Calculated properties

r2SCAN+rVV10 run on CsRb2Br2Cl [I4/mmm, No. 139] finished: net magnetic moment μ = 0.0 μ_B/atom
HSE06 hybrid DFT run on Fe2O3 [Ia-3] finished: net magnetic moment μ = 0.0 μ_B/atom; vs measured: Fe2O3 (γ): saturation moment per atom 0.472 μB (4.2 K)
vdW-DF3-opt2 run on KCu2Sb [C2/m, No. 12] finished: net magnetic moment μ = 0.0 μ_B/atom
r2SCAN+rVV10 run on Zn2AsI [I-42d] finished: net magnetic moment μ = 0.0 μ_B/atom